First-principles data

1. Ru3IrNiAl5 (space group P4mm), copper on the nickel site, 1 in 4: optB88-vdW (remark: doubtful: it includes the strain energy of another functional's geometry) ΔE_sub 0.7 eV
2. Cd2Zn5Te7 (space group P1): HSE calculated maximum bandgap in the neighbourhood of the Fermi energy 1.927 eV, calculated energy gap between occupied and unoccupied states 1.927 eV
3. 24R-SiC (space group R3m), rhenium on the silicon site (site 6 of 8), 4.17% Re: GGA-PBEsol (remark: doubtful) net spin magnetisation per cell 1 μ_B
4. GeCu2O4 (space group Fddd), tungsten on the germanium site, 1 in 4: GGA-PBEsol (remark: doubtful) calculated maximum bandgap in the neighbourhood of the Fermi energy 0.426 eV
5. Sc3Au2Ga4 (space group C2/m): GGA-PBEsol formation energy -0.7 eV per atom
6. Ba2Au3SnSb4 (space group C222), strontium on the barium site, 1 in 6: r²SCAN ΔE_sub 0.6 eV
7. Pd3NiSe6 (space group R3): r²SCAN (remark: doubtful) density of states within about 0.4 eV of the Fermi energy 0.481 states/eV per atom
8. PtPd8Zn2 (space group C2/m), (100) surface plane, 6.7 Å film: r²SCAN average nearest-neighbor distance ⟨dNN⟩ 2.660 Å, slab thickness between the outermost nuclei 5.913 Å, shortest interatomic distance 2.626 Å